Calculated properties

r²SCAN+U gives PbV2O7 [R-3c] a bulk modulus of 28 GPa.
r2SCAN gives SrAl2C2 (strontium aluminum carbide) [Fddd] a bulk modulus of 125 GPa.
r²SCAN+U+rVV10 gives Na2Co5O10 (sodium cobalt oxide) [P21/m] a bulk modulus of 90 GPa.
PBEsol predicts that Ti2NbN4 (titanium niobium nitride) [Cmmm] has a bulk modulus of 219 GPa.
r2SCAN predicts that Mo2CoAl3 [P63/mmc] has a bulk modulus of 191 GPa.
r2SCAN gives MnNi2Al3 [P-3m1] a bulk modulus of 142 GPa.
r2SCAN gives barium fluoride (BaF2) [P4/nmm] a bulk modulus of 58 GPa. As measured, BaF2 (cubic, Fm-3m) has a bulk modulus of 57 GPa (293 K, polycrystal average from single-crystal data).
r2SCAN predicts that MgCr3N4 (magnesium chromium nitride) [P21/m] has a bulk modulus of 246 GPa.
r2SCAN gives BaAl2ZrO6 (barium aluminum zirconium oxide) [P-1] a bulk modulus of 98 GPa.
r2SCAN predicts that Co2NiAsTe2 [Cmcm] has a bulk modulus of 33 GPa.
r²SCAN+rVV10 gives RbNbTe2 (rubidium niobium telluride) [P63/mmc] a bulk modulus of 48 GPa.
r2SCAN predicts that N2H7AgAl2F8 [P1] has a bulk modulus of 43 GPa.
LDA gives ScCu4P2 (scandium copper phosphide) [P42/mnm] a bulk modulus of 162 GPa.
r2SCAN predicts that the Pr-Zr-Ir compound Pr2ZrIr [P4/nmm] has a bulk modulus of 62 GPa.
r2SCAN gives Magnéli phase V5O9 a bulk modulus of 213 GPa.
LDA gives Zr3TaC4 (zirconium tantalum carbide) [Pm-3m] a bulk modulus of 275 GPa.